compound & symmetry & system & theory & remark & result \\
\hline
tetragonal Ni₉FeTi₂ & P4/mmm, no. 123 & - & MACE-MPA-0 (machine-learned potential) & - & energy of formation -0.33 eV per atom \\
monoclinic Cu₃Pt₂Co₂ & C2/m, no. 12 & - & MACE-MPA-0 (machine-learned potential) & - & energy of formation -0.01 eV per atom \\
Mg2Sb2O7 & C2/m & - & WC & doubtful: it includes the strain energy of another functional's geometry & energy of formation -1.78 eV per atom \\
monoclinic AlMg₂NaSeS₃ & Cm, no. 8 & ε_biax = +2% in the (010) plane & mTASK & - & theoretical band gap 5.90 eV \\